{"formula": "Ga2Ni4FeMn", "sg": "P4/mmm", "xc": "MACE-MPA-0 (machine-learned potential)", "arithmetic mean of the Voigt and Reuss shear moduli [GPa]": 70.52, "Young's modulus (Voigt–Reuss–Hill average) [GPa]": 184.4, "C11 [GPa]": 208.0, "C12 [GPa]": 103.5, "C13 [GPa]": 151.7, "C33 [GPa]": 243.9}
{"formula": "CoFe2", "sg": "I4/mmm", "xc": "MACE-MPA-0 (machine-learned potential)", "arithmetic mean of the Voigt and Reuss shear moduli [GPa]": 105.5, "Young's modulus (Voigt–Reuss–Hill average) [GPa]": 272.9, "Voigt-Reuss-Hill Poisson ratio ν_VRH": 0.294, "polycrystalline longitudinal sound velocity [km s⁻¹]": 6.692, "polycrystalline transverse sound velocity [km s⁻¹]": 3.617, "elastic Debye temperature θ_D [K]": 529.2}
{"formula": "Pt2Zn4AlSi", "sg": "P-6m2", "xc": "PET-OMAD-S (machine-learned potential)", "arithmetic mean of the Voigt and Reuss shear moduli [GPa]": 46.51, "Young's modulus (Voigt–Reuss–Hill average) [GPa]": 124.9, "C11 [GPa]": 228.7, "C12 [GPa]": 128.9, "C13 [GPa]": 65.52, "C33 [GPa]": 225.2}
{"formula": "Cs2CdSnTeSe3", "sg": "Cm", "xc": "MACE-MPA-0 (machine-learned potential)", "arithmetic mean of the Voigt and Reuss shear moduli [GPa]": 6.23, "Young's modulus (Voigt–Reuss–Hill average) [GPa]": 16.30, "Voigt-Reuss-Hill Poisson ratio ν_VRH": 0.308, "polycrystalline longitudinal sound velocity [km s⁻¹]": 2.186, "polycrystalline transverse sound velocity [km s⁻¹]": 1.150, "elastic Debye temperature θ_D [K]": 113.9}